amorphous SiO2 with 4.1 OH/nm², band of the bend of OH bonded to Si (mixed with the Si-O stretch of OH bonded to Si; motion of the slab's own bonds; the 3rd highest in wavenumber of 3 such; one mode per cell) at the reacting site after the step O-H* + SiH3(NiPr2) → O-SiH3* + HNiPr2, 1.5 nm² cell
functional: rev-vdW-DF2
remark: not checked against measurements; one small patch, and a learned potential made the glass; the product may have lower forms
IIR per cell (E ⊥ surface): 26 km/mol